an optimally tuned hybrid (PBE-based, with a spin-orbit correction) gives NaNbO2F2 (P21/c) an offset of the lowest direct gap above the band gap, calculated with the optimally tuned hybrid of 0.12 eV. DFT-PBE gives VTi2Sc3Si3 (Pmmn) a ρ of 3.82 g/cc, an energy above the convex hull of competing phases of 10 meV per atom, an energy of cohesion of 5.34 eV atom⁻¹ and an electronic DOS g(EF) of 0.82 per eV per atom. DFT-PBE gives AlAuSe2 (I-42d) a net magnetic moment μ of 0.0 μ_B/atom. PBEsol+U+V predicts that Fe2VS4 (Cc) (element: Fe) has a mean linear-response U of 6.11 eV, an average intersite interaction V with the ligands from linear-response theory of 0.48 eV and a d-orbital contribution to the valence band maximum from PBEsol+U+V of 20 %. r2SCAN+rVV10 predicts that RhLiSi2O6 (C2/c) has a net magnetic moment μ of 0.0 μ_B/atom. r2SCAN+rVV10 predicts that ordered K0.5Li0.5ScSe2 (Cmcm) has a volume of 23 Å³ per atom. r2SCAN+U gives MnCuF4 (P2/c) a ρ of 4.03 g/cc and an energy above the convex hull of competing phases of 48 meV per atom. DFT-r2SCAN predicts that Ta3ReS6 (P6322) has a bulk modulus of 124 GPa. DFT-HSE06 gives RbAuAs2 (C2/m) a calculated VBM–CBM gap of 0.1 eV. DFT-PBE gives NaO (Cmce) a calculated direct band gap of 2.62 eV. DFT-r2SCAN predicts that Mo2Cs3Br9 (R3m) has a net magnetic moment μ of 0.4 μ_B/atom. DFT-r2SCAN gives YbAs2O4Cl (P21/c) a volume of 15 Å³ per atom. DFT-r2SCAN gives AlZnNi2 (P4/mmm) a volume of 12 Å³ per atom. DFT-PBEsol gives Pb2Rb2S3 (I213) a volume of 36 Å³ per atom. DFT-r2SCAN gives Ta6ZrB4C5 (R-3m) a net magnetic moment μ of 0.0 μ_B/atom. DFT-r2SCAN gives TlThF5 (C2/m) a calculated VBM–CBM gap of 5.1 eV.